At the r²SCAN+rVV10 level, a surface Al atom (bonded to 3 N and F; 1.8 Å below the adsorbate-free surface's top heavy atom) beside intact adsorbed HF on F/AlN(0001) at θ = 0.75 F per surface Al (adsorbed at a surface density of 1.00 × 10¹⁴ per cm²) (remark: the slab has an unscreened polarization field; partly dissociated, with a bond stretched by over 18%; a bond of the surface opens) shows a smallest bonded Al–N distance of 1.86 angstrom, a longest Al–N bond length of 1.94 angstrom and a bond distance R(Al–F) of 1.91 angstrom.